Simulation summary

Ga2AlAsSb2 (No. 1) by TASK → median photon energy of the optical transitions 4.438 eV
TiNb4 (No. 12) by r2SCAN meta-GGA → shortest interatomic contact 2.801 Å